Compound & Space group & Case & Theory & Remark & Result \\
\hline
low quartz (SiO2) & - & phosphorus substitutional on silicon (P_Si), μ_tot(q = 0) = 1 μB, μ_tot(q = -1) = 0 μB, q = 0 in a metastable atomic configuration & HISS & one charge is never the lowest (negative U); one vibration describes it poorly; such values missed their lab check & HR factor, q = 0, starting at the q = -1 geometry 74; accepting-mode phonon energy ħΩ for charge state 0, along the 0/-1 configuration coordinate 48 meV; HR factor, q = -1, starting at the q = 0 geometry 48; accepting-mode phonon energy ħΩ for charge state -1, along the 0/-1 configuration coordinate 51 meV; free-to-bound emission linewidth at 0 K (hole capture in charge state -1) 0.54 eV \\
heavily Ga-doped 4H-SiC (P6_3mc) with 6.25% substitution on the Si sublattice (3.0×10²¹ cm⁻³) & - & charge-neutral periodic doping, hexagonal site bonded to 4 carbon atoms, cell fixed to the undoped r2SCAN lattice, dopant site symmetry 3m, no spin-orbit interaction & HSE06 on r²SCAN geometries & not checked against measurements; another form is close in energy, and other methods may prefer it; its carriers are neither clearly free nor bound & doping-induced shift ΔE of the lowest sublevel of the split CB edge for minority-spin electrons 0.051 eV; spectral weight of the lowest minority-spin CBM-derived level 25 %; ΔE on doping, 2nd-lowest split CBM level (minority spin) 0.135 eV; 2nd-lowest E_c sublevel spectral weight (minority spin) 40 %; shift on doping of the third-lowest level into which the conduction band edge splits (minority spin) 0.358 eV; spectral weight of the third-lowest level into which the conduction band edge splits (minority spin) 24 % \\
O at the Σ13(431)[-111] symmetric tilt GB in bcc Mo & - & 0.99 solute atoms/nm² & r2SCAN meta-GGA & this method missed its lab check & energy change on moving the solute from its most stable bulk Mo site to the most stable segregation site (negative if bound) -2.27 eV \\
cubic ZnSe & F-43m & Se vacancy at the (111) intrinsic stacking fault, defect charge of 0 & r2SCAN meta-GGA & - & relaxation volume Ω_rel in the bulk-like region distant from the fault -14.4 Å^3 \\
L12 Pd3Sc & - & - & r²SCAN + Boltzmann transport with electron-phonon scattering & this method missed its lab check & ρ_ph(295 K) 11.1 μΩ cm; carrier mean free path of the electrons at 295 K, as the ρλ product over the electron-phonon resistivity 10.8 nm \\
pseudomorphic W film on Au(110) & - & 2 monolayers & r²SCAN+rVV10 & - & work function 4.03 eV; min. distance, first deposited layer to substrate gold atoms 2.87 angstrom; average Bader charge of the first-layer atoms 0.42 e; abs(m_s) per atom in the topmost layer, Hirshfeld partitioning 0.00 Bohr magnetons; top-layer ε_d relative to E_F 0.33 eV \\
SiH2OC(CH3)(CHC(CH3)(O))* on Ir(211) & - & - & RPBE//rev-vdW-DF2 & the same calculation in rev-vdW-DF2 missed its lab check; a pose with a barely broken bond is lower; some starts fell apart, so it may be short-lived & formation energy referenced to gas-phase CH4, H2O, SiH4 and H2 4.13 eV \\
gaseous FeCp(SiH3)(CO) & - & name: carbonyl(cyclopentadienyl)(silyl)iron & ωB97M-V//ωB97X-D3(BJ) & not checked against measurements & ionisation energy (vertical) 7.82 eV; electron affinity (vertical) 1.20 eV; adiabatic electron affinity EA_ad 1.52 eV; anion vertical detachment energy 1.74 eV \\